- LuAgTe2 [Cc]: r2SCAN+rVV10 magnetization M 0.00 μB per atom
- trigonal SrBiTe₂Br [P3m1, trigonal]: HSE06+D3 magnetization M 0.00 μB per atom
- cubic Ba₂BiNbO₆ [Fm3̄m, cubic]: r2SCAN magnetization M 0.00 μB per atom
- tetragonal CeCl₂F₂ [I4/mmm, tetragonal]: r2SCAN+rVV10 magnetization M 0.00 μB per atom
- Ba6HgSn3Ta2O18 [I4/m]: r2SCAN magnetization M 0.00 μB per atom
- monoclinic SrPtIr₂O₆ [C2/m, monoclinic]: r2SCAN magnetization M 0.00 μB per atom
- tetragonal CsCl₂F [P4/mmm, tetragonal]: r2SCAN+rVV10 magnetization M 0.00 μB per atom
- Ca2BrF2 [R-3m]: optB86b-vdW magnetization M 0.00 μB per atom
- rhombohedral KGeCl₃ [R3̄, rhombohedral]: r2SCAN+rVV10 magnetization M 0.00 μB per atom
- hexagonal CsCd₅Tl₄ [P6mm, hexagonal]: LDA magnetization M 0.00 μB per atom
- SrSn2 [R-3m]: r2SCAN magnetization M 0.00 μB per atom
- monoclinic LuBi₂ReO₈ [C2, monoclinic]: r2SCAN magnetization M 0.00 μB per atom
- cubic LiScIn₂F₆ [Fm3̄m, cubic]: HSE06+D3 magnetization M 0.00 μB per atom
- cubic BaOs₄Bi₁₂ [Im3̄, cubic]: r2SCAN magnetization M 0.00 μB per atom
- monoclinic ZrICl₄ [C2, monoclinic]: optB86b-vdW magnetization M 0.00 μB per atom
- Mg3Pd2Hg [P4/mmm]: r2SCAN magnetization M 0.00 μB per atom